NbZn<sub>2</sub> Laves phase was studied in r²SCAN (remark: metallic, and in good metals electrons carry most of the heat), where its Wiedemann–Franz electronic thermal conductivity at 300 K equals 20 W/(m·K), its K/G equals 1.63, its longitudinal sound velocity equals 5.80 km s⁻¹, its speed of sound (transverse waves) equals 3.37 km s⁻¹, its average speed of sound equals 3.74 km s⁻¹, its Debye temp. equals 454 K and its lower limit of lattice thermal conductivity equals 1.2 W/(m·K).